Simulation summary

Q: What does r²SCAN give for the Co-F pair (Co on Cu's site and F on Cu's site) in Cu (space group Fm-3m, no. 225) (108-site supercell, 4.05 Å apart, on lattice sites 3.57 Å apart, sharing no host neighbours)?
A: The shortest fluorine-copper distance is 2.23 Å and the offset Δr(F) from the lattice site is 0.49 Å.